Simulation summary

1. P21/c HfO2 with 6.25% of the cations replaced by La and 3.12% by Mo, fully relaxed, single Hf29La2MoO64 SQS: PBEsol (remark: not checked against measurements) energy relative to the polar Pca21 phase -38.5 meV per formula unit
2. O-deficient Ge-doped monoclinic Hf0.5Zr0.5O2 (P21/c), 3.12% of cations replaced by Ge and 1.56% of O sites vacant without charge compensation, fully relaxed, single Zr16Hf15GeO63 SQS: r2SCAN (remark: not checked against measurements) energy relative to the polar Pca21 phase -42.8 meV per formula unit
3. P21/c HfO2 with 3.12% of the cations replaced by Lu and 3.12% by Nb, fully relaxed, single Hf30LuNbO64 SQS: HSE06 on r2SCAN+rVV10 geometries (remark: not checked against measurements) energy relative to the polar Pca21 phase -66.6 meV per formula unit
4. Er-substituted m-phase Hf0.5Zr0.5O2 (P21/c) with an Er cation fraction of 12.5% and a compensating O-vacancy fraction of 3.12%, fully relaxed, single Hf14Zr14Er4O62 SQS: PBEsol (remark: not checked against measurements) energy relative to the polar Pca21 phase -30.1 meV per formula unit
5. tetragonal (P42/nmc) HfO2 with La on 6.25% of the cation sites and Nb on 6.25% of the cation sites, stress-free, one quasi-random Hf28La2Nb2O64 cell: r2SCAN+rVV10 (remark: this method missed its lab check; the tetragonal cell is distorted, and is tetragonal only on average) energy relative to the polar Pca21 phase 38.3 meV per formula unit
6. La,Y-codoped t-Hf0.5Zr0.5O2 (P42/nmc) with 3.12% La and 3.12% Y on the cation sublattice and 1.56% of O sites vacant for charge compensation, fully relaxed, single Hf15Zr15LaYO63 SQS: r2SCAN+rVV10 (remark: this method missed its lab check; the tetragonal cell is distorted, and is tetragonal only on average) energy relative to the polar Pca21 phase 20.6 meV per formula unit
7. Sc,Ta co-doped antipolar orthorhombic Pbca HfO2 with 6.25% Sc and 6.25% Ta on the cation sites, fully relaxed, single Hf28Sc2Ta2O64 SQS: LDA (remark: not checked against measurements) energy relative to the polar Pca21 phase -17.3 meV per formula unit
8. non-polar orthorhombic (Pbcn) HfO2 with Al on 6.25% of the cation sites and compensating vacancies on 1.56% of the O sites, with the dopants filling adjacent cation planes in turn, normal to the polar phase's c axis, Hf30Al2O63 periodic cell, no epitaxial constraint, relaxed lattice: r2SCAN+rVV10 (remark: not checked against measurements) energy relative to the polar Pca21 phase 53.8 meV per formula unit